First-principles data

Compound	Symmetry	Functional	Static dielectric constant κ	measured
Sc$_2$InAl$_2$N$_5$	#12	DFT (PBEsol)	38.9	-
AlN	Fm-3m	DFT (PBEsol)	18.6	AlN (P63mc): static permittivity 9 (approximate)
CsRbZrF$_6$	#156	DFT (PBEsol)	10.5	-
ordered AgBr$_{0.5}$Cl$_{0.5}$	#123	r2SCAN meta-GGA	13.1	-